- bare copper(111), reaction Mo(C6H6)2 → C12H11Mo* + H* (by C-H scission), in-plane cell area 0.88 nm²: rev-vdW-DF2//r2SCAN+rVV10 (remark: not checked against measurements; a structure isn't fully relaxed) energy of the adsorbed products relative to the separated reactants, with surface annealing -0.81 eV
- hydroxylated m-HfO2(-111) (2.3 terminal OH/nm², 2.3 bridging OH/nm²), reaction MoOCl4 → MoOCl3* + Cl*, in-plane cell area 1.31 nm²: optB88-vdW//r2SCAN+rVV10 (remark: not checked against measurements; other bonds change too) reaction energy from the separated reactants to the adsorbed products -2.50 eV
- bare ruthenium(0001), reaction Co(CO)3(NO) → Co(CO)3(NO)* (between the inhibitors) at a full inhibitor layer of (dimethylamino)trimethylsilane (bound by SiMe3(NMe2) → SiC5H14N* + ½ H2; 1.9 per nm²), in-plane cell area 1.57 nm²: rev-vdW-DF2//r2SCAN+rVV10 (remark: not checked against measurements; the inhibitors move aside, over an unknown barrier) reaction energy from the separated reactants to the adsorbed products -3.02 eV
- methylated amorphous SiO2 with 2.8 × 10¹⁴ Si-CH3/cm² and 1.4 × 10¹⁴ OH/cm² (SiOCH model), reaction O-[C3H9Si]* + Ir(MeCp)(chd) → O-Ir(chd)* + [C3H9Si]MeCp (Ir(MeCp)(chd) = (1,3-cyclohexadiene)(methylcyclopentadienyl)iridium) at a full inhibitor layer of (dimethylamino)trimethylsilane (bound by SiMe3(NMe2) + H* → SiC3H9* + C2H7N; 0.7 per nm²), in-plane cell area 1.45 nm²: ωB97M-V//r2SCAN+rVV10 (remark: not checked against measurements; one patch of a glass that a learned potential made; the slab may have a lower form) reaction energy from the separated reactants to the adsorbed products 2.54 eV, overall reaction energy, separated reactants to separated products 2.86 eV
- bare tungsten(110), reaction C6H9* + H2 → BuCCH + H* at a full inhibitor layer of 1-hexyne (bound by BuCCH → C6H9* + ½ H2; 5.4 per nm²), in-plane cell area 1.48 nm²: r2SCAN+rVV10 (remark: this method missed its lab check on layers' densities and losses) reaction energy from the separated reactants to the adsorbed products -1.44 eV, overall reaction energy, separated reactants to separated products 2.81 eV, ΔE_rxn (separated reactants → separated products, surface annealed) 2.60 eV, gaseous product desorption energy 4.25 eV
- bare TiN(100) slab, reaction [C6H6N]* + WOCl4 → Cl* + [C6H6N]WOCl3 at a full inhibitor layer of aniline (bound by aniline → C6H6N* + ½ H2; 4.5 per nm²), in-plane cell area 1.78 nm²: r2SCAN+rVV10 (remark: not checked against measurements; other bonds change too) overall reaction energy, separated reactants to separated products 0.40 eV
- Mo(110), with half a layer of O in threefold hollows (2×1), reaction MoF6 → MoF5* + F*, 1.12 nm² cell: rev-vdW-DF2//r2SCAN+rVV10 (remark: not checked against measurements) reaction energy from the separated reactants to the adsorbed products -1.83 eV
- amorphous Si3N4 with 4.3×10¹⁴ cm⁻² NH2 and 4.3×10¹⁴ cm⁻² NH, reaction [C6H5O]* + HfCl4 → Cl* + [C6H5O]HfCl3 at a full inhibitor layer of phenol (bound by phenol → C6H5O* + H*; 1.7 per nm²), less one molecule per cell,, in-plane cell area 1.16 nm²: optB88-vdW//r2SCAN+rVV10 (remark: not checked against measurements; its edge-sharing tetrahedra may be unusually reactive; one patch of a glass that a learned potential made; the slab has a lower form) reaction energy from the separated reactants to the adsorbed products -1.05 eV, overall reaction energy, separated reactants to separated products 0.29 eV